DFT results

the reaction O2* → 2 O* on Ru(0001) precovered with 2.5 acac per nm² (1.59 nm² cell, acac: acetylacetonate) was studied in optB88-vdW//rev-vdW-DF2 (remark: the same calculation in rev-vdW-DF2 missed its lab check on clean surfaces' barriers; the barrier may be far too high, as the top wasn't joined to the reactant; any barrier to entering the layer is left out; no saddle, as the path falls straight to the products), where its energy of the proposed path's top relative to the gas-phase reactant equals -2.39 eV. Within optB88-vdW//rev-vdW-DF2, the I-transfer step from adsorbed Al(CH$_3$)I$_2$ to the Mo(321) surface, Al(CH$_3$)I$_2$* → Al(CH$_3$)I* + I* (remark: the same calculation in rev-vdW-DF2 missed its lab check; no saddle, as the path falls straight to the products; a reactant or product has no intact minimum) is found to have an energy of the proposed path's top relative to the gas-phase reactant of -2.99 eV. Within optB88-vdW//rev-vdW-DF2, the reaction O3* → O2* + O* on Ir(211) (remark: the same calculation in rev-vdW-DF2 missed its lab check; it probably has a faster way to split; no saddle, as the path falls straight to the products) is found to have an energy of the proposed path's top relative to the gas-phase reactant of -3.63 eV. the Cl-transfer step from adsorbed Zn(C$_2$H$_5$)Cl to the Co(0001) surface, Zn(C$_2$H$_5$)Cl* → Zn(C$_2$H$_5$)* + Cl* was studied in optB88-vdW//rev-vdW-DF2 (remark: the same calculation in rev-vdW-DF2 missed its lab check; no saddle, as the path falls straight to the products; a reactant or product has no intact minimum), where its energy of the proposed path's top relative to the gas-phase reactant equals -1.60 eV.